First-principles data

formula & space group & case & method & remark & result \\
\hline
SnSe$_{5}$ & C2/m & - & DFT-LDA & - & theoretical largest gap near E$_{F}$ 0.249 eV; theoretical HOMO-LUMO gap 0.249 eV \\
NiAs-type AlAs & - & Al-site Na, 1/18 substitution & HSE & doubtful: it includes the strain energy of another functional's geometry & energy of substitution 1.4 eV \\
LiNbO3-type TiMgO$_{3}$ & R3c & Ti-site Ir, with 12.5% iridium & PBEsol0 & - & net magnetic moment of the simulation cell (spin only) 1 μB; maximum site-projected spin moment 0.706 μB \\
Sc3Cu6Ga5 & C2/m & neutral Ga vacancy (5-fold site), 28-atom cell, from the pure elements & GGA-PBEsol & - & energy of formation 2.0 eV \\
CuCaSrSb & I$\bar{4}$m2 & - & r²SCAN & - & incompressibility 40 GPa \\
SnMoW & I4/mmm & neutral Sn vacancy defect, supercell of 30 atoms & HISS & - & DOS within ~0.4 eV of E$_{F}$ 0.343 states/eV per atom \\
ordered In$_{0.5}$Ga$_{0.5}$As$_{0.5}$Sb$_{0.5}$ & Pmm2 & neutral As self-interstitial, supercell size: 24 atoms, reference: pure elements & r2SCAN+D3(BJ)-ATM & - & energy of formation 2.7 eV \\
NbRh3 & Pm-3m & (111) surface, 6.7 Å film & HSE & - & theoretical band gap 0.0 eV \\